The neutral point defect Cu_Ga in Ga₂CuLiS₄ (No. 121) (32-site supercell, all Δμ = 0 relative to the elemental phases) was studied in PBEsol, where its defect formation energy equals 2.09 eV. Within BLYP, the neutral point defect Si_Al (6-fold site) in sillimanite (Al₂SiO₅) (32-site supercell, all Δμ = 0 relative to the elemental phases) (remark: doubtful: it includes the strain energy of another functional's geometry) is found to have a defect formation energy of 5.67 eV. A neutral Al vacancy (site 1 of 4) in Al4Se3S (P3m1) (32-atom cell, from the pure elements) was studied in MACE-MPA-0+D3(BJ) (machine-learned potential), where its defect formation energy equals 2.39 eV. Within vdW-DF2, the neutral point defect V_Mg in GaScMgO₄ (No. 74) (28-site supercell, all Δμ = 0 relative to the elemental phases) (remark: doubtful: it includes the strain energy of another functional's geometry) is found to have a defect formation energy of 9.30 eV.